Calculated properties

crystal & space group & case & lab value & functional & calculated energy band gap [eV] \\
\hline
monoclinic SnPbSSe & P2$_{1}$/m & - & - & mBEEF & 0.7 \\
tetragonal HgCaF$_{4}$ & P4/mmm & - & - & HSE06 & 4.4 \\
rhombohedral CdPb$_{4}$STe$_{4}$ & R$\bar{3}$m & - & - & DD-r²SCANH & 0.9 \\
cubic LuF$_{3}$ & Pm$\bar{3}$m & relaxed from R$\bar{3}$c & - & HSE06 & 9.0 \\
LaYGaIn & F-43m & - & - & HSE06 & 0.0 \\
4H-SiC & - & biaxially strained by -1.5% in the (11$\bar{2}$0) plane, cell otherwise fixed & unstrained SiC (4H, P63mc): band gap = 3.26 eV (indirect) & GFN1-xTB (tight binding) & 2.4 \\
monoclinic AlGaB$_{2}$N$_{4}$ & Cm & -2.4% (100) biaxial strain & - & HSE06 & 5.2 \\
rhombohedral Al$_{7}$P$_{4}$As$_{3}$ & R3m & - & - & r²SCAN & 1.7 \\